Calculated properties

Q: What does r2SCAN give for wurtzite AlN in P63mc?
A: The C11 is 408 GPa, the C12 is 138 GPa, the C13 is 105 GPa, the C33 is 384 GPa and the C44 is 123 GPa.
When it is measured, the C11 is 410 GPa (wurtzite, 300 K), the C12 is 149 GPa, the C13 is 99 GPa, the C33 is 395 GPa (wurtzite) and the C44 is 124 GPa (wurtzite).

Q: What does r2SCAN give for LaMnB4 in Pbam?
A: The C44 is 153 GPa, the C55 is 152 GPa and the C66 is 113 GPa.

Task: estimate the r²SCAN+rVV10 result for C13H18N4S in P-1.
Answer: C11 16.5 GPa, C12 5.6 GPa, C13 9.0 GPa, C22 18.9 GPa, C23 9.4 GPa and C33 16.0 GPa

Task: estimate the r2SCAN result for CuInF6 in R-3.
Answer: C11 70.3 GPa, C12 -2.0 GPa, C13 35.8 GPa, C33 104 GPa, C44 55.5 GPa and C14 -24.6 GPa